DFT results

We ran r²SCAN on LaAlTeO6 (space group P-31c) and found that its density is 5.54 g/cm³, its energy above the convex hull of competing phases is -25 meV per atom and its crystal binding energy relative to isolated atoms is 5.57 eV/atom.

We ran r²SCAN on V2O5·3H2O (space group P1) and found that its density is 2.33 g/cm³, its energy above the convex hull of competing phases is 40 meV per atom and its crystal binding energy relative to isolated atoms is 4.51 eV/atom. In experiments on V2O5(H2O)3 (navajoite), the density is 2.56 g/cm³.

When Zr2Ni2Cu5 (space group C2/m) is calculated with PBEsol, the density is 8.65 g/cm³, the energy above the convex hull of competing phases is 3 meV per atom and the density of states at the Fermi energy is 0.63 per eV per atom.

We ran r²SCAN+rVV10 on TcSbAs23Te23Se24 (space group P1) and found that its density is 5.44 g/cm³, its energy above the convex hull of competing phases is 70 meV per atom, its crystal binding energy relative to isolated atoms is 2.84 eV/atom and its density of states at the Fermi energy is 0.00 per eV per atom.

We ran r²SCAN on Zr2CO2 (space group P-3m1) and found that its density is 6.26 g/cm³ and its crystal binding energy relative to isolated atoms is 7.43 eV/atom.

When CsIr3O6 (space group Cmcm) is calculated with r²SCAN, the density is 7.63 g/cm³, the energy above the convex hull of competing phases is 72 meV per atom, the crystal binding energy relative to isolated atoms is 4.87 eV/atom and the density of states at the Fermi energy is 0.81 per eV per atom.

When AgInF6 (space group R-3) is calculated with r²SCAN+rVV10, the density is 5.23 g/cm³, the energy above the convex hull of competing phases is 39 meV per atom and the crystal binding energy relative to isolated atoms is 3.36 eV/atom.

When Zr6CN (space group P-31c) is calculated with r²SCAN, the density is 6.36 g/cm³, the energy above the convex hull of competing phases is 67 meV per atom, the crystal binding energy relative to isolated atoms is 6.56 eV/atom and the density of states at the Fermi energy is 0.80 per eV per atom.

When Cu2GaS3 (space group Imm2) is calculated with r²SCAN, the density is 4.46 g/cm³, the energy above the convex hull of competing phases is -3 meV per atom, the crystal binding energy relative to isolated atoms is 3.83 eV/atom and the density of states at the Fermi energy is 0.51 per eV per atom.

When Ta3Ir (space group Pm-3n) is calculated with PBEsol, the density is 18.25 g/cm³, the energy above the convex hull of competing phases is -116 meV per atom and the density of states at the Fermi energy is 0.38 per eV per atom.

When ScZrRh2SbTe (space group P-4m2) is calculated with r²SCAN+rVV10, the density is 7.97 g/cm³, the energy above the convex hull of competing phases is 8 meV per atom and the crystal binding energy relative to isolated atoms is 5.68 eV/atom.

We ran r²SCAN+rVV10 on La2MgScSiN5 (space group P-1) and found that its density is 5.63 g/cm³ and its crystal binding energy relative to isolated atoms is 5.93 eV/atom.